Compound, System, Method, Remark, Shortest bond from adsorbate Si to surface Ru [Å]
SiCl₂ on Ru(0001) with one hcp-hollow O per four surface Ru atoms in a (2×2) arrangement, "molecular adsorption, coverage 0.99 nm⁻²", vdW-DF2, a bond of the surface opens, 2.40